Simulation summary

We ran transition-state theory on r2SCAN+rVV10 on the reaction [C3H7O]* + Ru(EtCp)2 → EtCp* + [C3H7O]Ru(EtCp) (Ru(EtCp)2 = bis(ethylcyclopentadienyl)ruthenium) at a full inhibitor layer of isopropanol (bound by iPrOH → C3H7O* + ½ H2; 3.8 per nm²) on bare (0001) face of ruthenium (1.57 nm² slab cell, gas phase at 10 Pa) (remark: not checked against measurements; from a constrained structure, not a true saddle; the products lie above the transition state; the top may be a constrained point on the way into the layer; with estimated vibrations) and found that its log10 of the prefactor of the reaction from the adsorbed state in s⁻¹ at 250 °C is 12.8 and its log10 of the rate constant from the adsorbed state in s⁻¹ at 250 °C is -4.6.
When the reaction MoOCl4 → MoOCl3* + Cl* (opening one of the surface's Si-O bonds) on a-SiO2 surface terminated by 4.1 Si-CH3 nm⁻² (1.45 nm² slab cell, gas phase at 10 Pa) is calculated with transition-state theory on r2SCAN+rVV10 (remark: this method missed its lab check on sticking probabilities; a higher saddle may lie on the way; may include the release of crowding strain; one patch of a glass that a learned potential made; the slab may have a lower form; with estimated vibrations), the log10 of the prefactor of the reaction from the adsorbed state in s⁻¹ at 250 °C is 12.7 and the log10 of the rate constant from the adsorbed state in s⁻¹ at 250 °C is -0.6.
When the reaction [C2H5O]* + HfCl4 → Cl* + [C2H5O]HfCl3 at a full inhibitor layer of ethanol (bound by EtOH → C2H5O* + ½ H2; 6.7 per nm²) on bare W(110) (1.48 nm² cell, gas at 10 Pa) is calculated with transition-state theory on r2SCAN+rVV10 (remark: not checked against measurements; a higher saddle may lie on the way; a lower path may exist; an unconfirmed saddle; with estimated vibrations), the log10 of the prefactor of the reaction from the adsorbed state in s⁻¹ at 250 °C is 11.8 and the log10 of the rate constant from the adsorbed state in s⁻¹ at 250 °C is -5.8.
We ran transition-state theory on r2SCAN+rVV10 on the reaction [C2H2N3]* + MoCl5 → Cl* + [C2H2N3]MoCl4 at a full inhibitor layer of 1,2,4-triazole (bound by triazole + NH2* → C2H2N3* + NH3; 3.4 per nm²), less one molecule per cell, on amorphous Si3N4 with 4.3×10¹⁴ cm⁻² NH2 and 4.3×10¹⁴ cm⁻² NH (1.16 nm² slab cell, gas phase at 10 Pa) (remark: not checked against measurements; its edge-sharing tetrahedra may be unusually reactive; one patch of a glass that a learned potential made; the slab has a lower form; with estimated vibrations) and found that its log10 of the prefactor of the reaction from the adsorbed state in s⁻¹ at 400 °C is 13.2 and its log10 of the rate constant from the adsorbed state in s⁻¹ at 400 °C is -2.4.
When the reaction [C2H5O]* + HfCl4 → Cl* + [C2H5O]HfCl3 at a full inhibitor layer of ethanol (bound by EtOH + OH* → C2H5O* + H2O; 5.4 per nm²), less one molecule per cell, on amorphous Al2O3 with 7.2 OH per nm² (1.11 nm² cell, gas at 10 Pa) is calculated with transition-state theory on r2SCAN+rVV10 (remark: not checked against measurements; from a constrained structure, not a true saddle; one patch of a glass that a learned potential made; the products lie above the transition state; the slab has a lower form; with estimated vibrations), the log10 of the prefactor of the reaction from the adsorbed state in s⁻¹ at 250 °C is 13.1 and the log10 of the rate constant from the adsorbed state in s⁻¹ at 250 °C is 2.5.
We ran transition-state theory on r2SCAN+rVV10 on the reaction Mo(PhEt)2 → Mo(PhEt)* + PhEt* (Mo(PhEt)2 = bis(ethylbenzene)molybdenum) at a full inhibitor layer of ethanol (bound by EtOH → C2H5O* + ½ H2; 6.7 per nm²) on bare TiN(100) (1.78 nm² cell, gas at 10 Pa) (remark: not checked against measurements; a structure isn't fully relaxed; a surface atom is drawn up, over an unknown barrier; from a constrained structure, not a true saddle; its electronic state is in doubt; with estimated vibrations) and found that its log10 of the prefactor of the reaction from the adsorbed state in s⁻¹ at 250 °C is 12.8 and its log10 of the rate constant from the adsorbed state in s⁻¹ at 250 °C is -65.3.